Simulation summary

## HgAl2SiAs4 (I-4)
G0W0@r²SCAN (with r²SCAN's spin-orbit coupling added) results
calculated lowest direct energy gap at the G0W0 level including spin–orbit interaction: 1.53 eV
calculated Eg,dir − Eg (G0W0+SOC): 0.00 eV

## HoS2 (P4/nmm)
r2SCAN meta-GGA results
mass per unit volume: 6.53 g cm⁻³
energy relative to competing phases: 91 meV/atom
electronic density of states at the Fermi level N(EF): 0.14 per eV per atom

## CsAu3 (P-62m), (0001) surface
r²SCAN+rVV10 results
surface energy σ: 0.38 J/m²

## trigonal CdCl₂PtTe₂ (P-3m1)
r²SCAN+rVV10 results
effective electron mass mn* in the direction of lowest mass: 0.42 m₀
m*e along the heaviest axis: 10.24 m₀
m*_DOS,e: 4.23 m₀
energy separation to the next conduction band at the CBM: 0.91 eV
minimum CB to CB+1 separation ΔE_min around the CBM: 0.47 eV
magnitude of the exchange splitting of the conduction band edge: 0.00 eV

## orthorhombic intermetallic Co₂Pt(3 1 0) surface (Cmcm)
r2SCAN meta-GGA results
surface energy σ: 2.12 J/m²

## K3V5O14 (P-1), temperature: 300
r²SCAN+rVV10 results
c-axis lattice thermal conductivity at room temperature from the Boltzmann transport equation with r2SCAN: 0.69 W/(m·K)

## orthorhombic Ge₂N₂O (Cmc2₁)
G0W0 with spin-orbit coupling results
calculated Eg: 5.06 eV

## rhombohedral potassium zinc gallium phosphide KZnGa₃P₄ (R3m)
DFT (PBEsol) results
net magnetic moment μ: 0.00 μB/atom